First-principles data

Formula & Functional & Spacing [Å] \\
\hline
Mo(110)/YF$_{3}$(111) & r2SCAN+rVV10 & 2.18 \\